First-principles data

Calculations on the gas-phase reaction Cr(iPr-fmd)3 → Cr(iPr-fmd)2 + iPr-fmd (iPr-fmd: N,N'-diisopropylformamidinato) with ωB97M-V//PBE0-D3(BJ) (remark: not checked against measurements) yield a bond dissociation enthalpy at 298 K of 282.0 kJ/mol, a Gibbs energy of reaction at 298 K and 1 bar of 209 kJ/mol, a Gibbs energy of reaction at 500 K and 1 bar of 158 kJ/mol and a Gibbs energy of reaction at 700 K and 1 bar of 109 kJ/mol. Calculations on nickel substituting for hafnium in monoclinic hafnium oxide (#14) (spin magnetic moments of 1 and 2 μB in charge states -1 and -2, respectively) with HSE06 (remark: the spin is unsure; the host also self-traps holes; such barriers missed their lab check, and real ones can be far lower) yield a Marcus capture barrier (hole capture at charge -2) of 0.02 eV. With r²SCAN, we obtain for fluorine substituting for oxygen in amorphous gallium zinc oxide with Ga:Zn = 1:5 (O site with d(O–Ga) = 1.80 Å and d(O–Zn) = 1.89, 1.98 Å in the defect-free cell) (remark: a learned potential made the glass; not checked against measurements; one site in one model) a reaction energy of filling the O vacancy (negative if favourable) (from ½F2, charge 0 when empty and +1 when filled, Fermi level at the conduction band minimum) of -4.54 eV and a reaction energy of filling the O vacancy (negative if favourable) (from ½F2, charge +2 when empty and +1 when filled, Fermi level at the conduction band minimum) of -4.93 eV. Calculations on As substituting for Si at the Σ5 (001) twist grain boundary in diamond-cubic Si (charge 0, one solute atom per 1.48 nm²) with DD-PBE0 (remark: not checked against measurements; a carrier is delocalized, so it depends on the cell's size; its electronic state is unsure) yield a segregation energy from a substitutional site in bulk Si (negative if bound) (most stable site) of -0.29 eV. With HSE06, we obtain for aluminum substituting for silicon in zircon-type ZrSiO<sub>4</sub> (global-minimum configuration found for each charge state) (remark: not checked against measurements) a change in formation energy at a hydrostatic volume change of -1.5% (charge -1, Fermi level at the valence band top) of 107 meV, a change in formation energy at a hydrostatic volume change of +1.5% (charge -1, Fermi level at the valence band top) of -108 meV, a change in formation energy at -2% biaxial strain in the (001) plane (charge -1, Fermi level at the valence band top) of 73 meV, a change in formation energy at +2% biaxial strain in the (001) plane (charge -1, Fermi level at the valence band top) of -61 meV, a change in formation energy at -1% strain under uniaxial stress along [100] (charge -1, Fermi level at the valence band top) of 15 meV and a change in formation energy at +1% strain under uniaxial stress along [100] (charge -1, Fermi level at the valence band top) of -16 meV. Calculations on (CF<sub>3</sub>CO)<sub>2</sub>O⁺ → CF<sub>3</sub>⁺ + CF<sub>3</sub>C(O)OCO (gas phase) (parent molecule: trifluoroacetic anhydride) with ωB97M-V//ωB97X-D3(BJ) (remark: not checked against measurements) yield a dissociation energy at 0 K of 1.58 eV. With transition-state theory on rev-vdW-DF2//r²SCAN+rVV10, we obtain for the reaction Ge (adatom) + Sb (top layer) → Ge (top layer) + Sb (adatom) (an adatom's exchange into the top layer) on clean Sb-terminated Si(001)-(2×1) (surface supercell of 2.36 nm²) (remark: not checked against measurements) a log10 of the rate constant of crossing the barrier in s⁻¹ (400 °C) of 6.8, a log10 of the rate constant of crossing the barrier in s⁻¹ (600 °C) of 8.1, a log10 of the rate constant of crossing the barrier in s⁻¹ (800 °C) of 8.9 and a log10 of the rate constant of crossing the barrier in s⁻¹ (1000 °C) of 9.5. With r²SCAN, we obtain for AlN (aluminum nitride) (#186) (B4 phase, fixed isotropic pressure 8 GPa, tensile axis [2-1-10], all other stresses relaxed, hydrostatic state as the reference for stress and strain) a shortest Al-N distance (among the unstrained crystal's neighbours, at the highest stress) of 1.88 Å and a longest Al-N distance (among the unstrained crystal's neighbours, at the highest stress) of 1.93 Å. With DD-PBE0 on r²SCAN geometries, we obtain for an added Bi atom in a-SiCN:H (H content 39 at.%) (in charge state +1, E<sub>F</sub> = (E<sub>VBM</sub> + E<sub>CBM</sub>)/2, averaged over the most favourable site per cell) (remark: not checked against measurements; the glass is a bond-switching model; the glass settled further in some cells) a solution energy (against a free Bi atom) of 0.31 eV. Calculations on half-Heusler LiInSn (cell and coordinates from the r²SCAN meta-GGA) with LAK (remark: its Fermi surface is small, so slight doping could change this greatly) yield a product ρλ of resistivity and mean free path (constant mean free path) of 610 ×10⁻¹⁶ Ω m². With PBE0-D3(BJ)/SMD//B3LYP-D4 with no outer waters, we obtain for the aqueous half-reaction [Pd(OH)2(H2O)4]²⁺ + 2 H⁺ + 2 e⁻ ⇌ [Pd(H2O)4]²⁺ + 2 H2O (remark: the same calculation in ωB97M-V/SMD missed its lab check; the method's mean absolute error on like measurements is 0.38 V) a standard reduction potential vs SHE of 1.81 V. Calculations on the band of the scissor of NH2 bonded to Hf and Si (one mode per cell) at the reacting site after the step N-H* + Hf(NEtMe)4 → N-Hf(NEtMe)3* + HNEtMe on alpha-cristobalite SiO<sub>2</sub> (101) surface carrying 4.9 × 10¹⁴ NH<sub>2</sub>/cm² (simulation cell of 1.6 nm²) with PBEsol (remark: not checked against measurements; one of several forms of this termination; the product may have lower forms) yield an infrared intensity (per cell, field normal to the surface) of 8.3 km/mol. Calculations on the reaction CH2NC* → CH2* + CN* on Mo(110) with harmonic transition-state theory on optB88-vdW//rev-vdW-DF2 (remark: the same calculation in rev-vdW-DF2 missed its lab check on barriers) yield a log10 of the forward rate constant in s⁻¹ (200 °C) of 6.8, a log10 of the forward rate constant in s⁻¹ (300 °C) of 7.9, a log10 of the forward rate constant in s⁻¹ (400 °C) of 8.7 and a log10 of the backward rate constant in s⁻¹ (300 °C, per site at unit coverages) of -4.0. Calculations on off-center N on Si's site in RhSi (rhodium silicide) (#62) with PBEsol + defect scattering theory (remark: not checked against measurements; only the initial slope, as a whole at.% may add far less) yield a residual resistivity in the dilute limit (averaged over directions) of 184 μΩ cm per at.%. Calculations on tetraisopropoxohafnium adsorbed on a full inhibitor layer of (dimethylamino)trimethylsilane (bound by SiMe3(NMe2) → SiC5H14N* + ½ H2; 2.0 per nm²), less one molecule per cell, on bare tungsten(110) (1.48 nm² supercell, gas pressure 10 Pa) with transition-state theory on rev-vdW-DF2//r²SCAN+rVV10 (remark: not checked against measurements; with estimated vibrations) yield a log10 of the equilibrium fractional coverage by the intact molecule, ignoring reactions (250 °C) of -6.7. With rev-vdW-DF2//r²SCAN+rVV10, we obtain for the reaction O-H* + MoCl5 → O-MoCl4* + HCl on beta-Si<sub>3</sub>N<sub>4</sub> (0001) with 6.0 OH and 6.0 NH groups per nm² (supercell area of 1.50 nm²) (remark: r2SCAN+rVV10 missed its lab check on barriers; a higher saddle may lie on the way; includes a surface proton's move; the slab has a lower form) an activation barrier (from the adsorbed state) of 1.57 eV. Calculations on Al-substituted polar orthorhombic HfO<sub>2</sub> with Al on 6.25% of cation sites and 1.56% of the O sites vacant to compensate it (no applied stress, one SQS realization with cell contents Hf<sub>30</sub>Al<sub>2</sub>O<sub>63</sub>) with LDA (remark: not checked against measurements) yield a lattice constant a of 5.167 Å, a lattice constant b of 4.959 Å and a lattice constant c of 4.987 Å. Calculations on YPdAl (#62) (after r2SCAN structural relaxation, unit cell with b < a < c) with PBEsol yield a ballistic conductance per area (across the (001) plane) of 0.307 ×10¹⁵ S/m², a ballistic conductance per area (across the (100) plane) of 0.389 ×10¹⁵ S/m², a ballistic conductance per area (across the (010) plane) of 0.421 ×10¹⁵ S/m², a ballistic conductance per area (across the (110) plane) of 0.430 ×10¹⁵ S/m², a ballistic conductance per area (across the (101) plane) of 0.377 ×10¹⁵ S/m² and a ballistic conductance per area (across the (011) plane) of 0.408 ×10¹⁵ S/m². With HSE06 on r²SCAN geometries, we obtain for a Ga atom (bonded to 4 O; 2.56 Å from the defect) at interstitial H (charge +1; as a hydroxyl; nearest metals Ga at 2.3 Å, Zn at 2.4 Å, Zn at 2.5 Å, Ga at 2.6 Å and Zn at 3.2 Å) in amorphous InGaZnO<sub>4</sub> generated with a cooling rate of 3 K/ps (remark: such values missed their lab check; a learned potential made the glass) a quadrupole coupling C_Q of ⁷¹Ga of 32.0 MHz. Calculations on K<sub>2</sub>SnBi (#57) (r2SCAN-optimized geometry with lattice parameters c < a < b) with r²SCAN + Boltzmann transport with a constant mean free path (remark: not checked against measurements; without dispersion, so weakly bound layers or chains may lie too far apart) yield a transverse orbital magnetoresistance Δρ/ρ (averaged over three axes, with field times mean free path at 100 T nm) of 3.6 %, a transverse orbital magnetoresistance Δρ/ρ (averaged over three axes, with field times mean free path at 1000 T nm) of 79 %, a longitudinal orbital magnetoresistance Δρ/ρ (averaged over three axes, with field times mean free path at 100 T nm) of 1.1 % and a longitudinal orbital magnetoresistance Δρ/ρ (averaged over three axes, with field times mean free path at 1000 T nm) of 6.5 %. With ωB97M-V//ωB97X-D3(BJ), we obtain for gaseous VOBr (name: bromooxovanadium) (remark: not checked against measurements) a vertical ionization energy of 9.41 eV, an adiabatic ionization energy of 8.84 eV, a vertical electron affinity of 1.59 eV, an adiabatic electron affinity of 1.74 eV and an anion vertical detachment energy of 1.87 eV. Calculations on incorporated water (one molecule, as H2O or two hydroxyls) in amorphous In-Ga-Zn-O with [In]:[Ga]:[Zn] = 5:1:6 (at a site beside a void where it rests at charge 0 as two hydroxyls, with O bonded to In at 2.16 Å, In at 2.23 Å, Zn at 2.42 Å, and O bonded to In at 2.17 Å, Zn at 2.19 Å, In at 2.25 Å, Fermi level at the conduction band minimum, against water vapour) with HSE06 (remark: a learned potential made the glass; not checked against measurements, and a related check on crystals missed; without dispersion; one site in one model) yield a formation energy (charge 0) of -0.75 eV. With rev-vdW-DF2, we obtain for Hf(NH<sub>2</sub>)/HfN(100) with mixed Hf/N termination a net Bader charge on the adsorbate of 0.03 e, a work function change on adsorption (one adsorbate per 1.03 nm²) of -0.04 eV and a highest harmonic wavenumber of the adsorbate of 3374 cm-1. Calculations on hafnium substituting for tin in rutile tin dioxide (#136) (charge 0, atom: Sn with 6 O at 2.05 to 2.07 Å, 3.7 Å from the defect) with r²SCAN ΔSCF (remark: such values missed their lab check, which had only other elements) yield a core-level Sn 3d binding-energy shift (relative to the perfect crystal) of -0.01 eV, an initial-state part of the Sn 3d shift (relative to the perfect crystal) of -0.02 eV and a final-state (screening) part of the Sn 3d shift (relative to the perfect crystal) of 0.01 eV.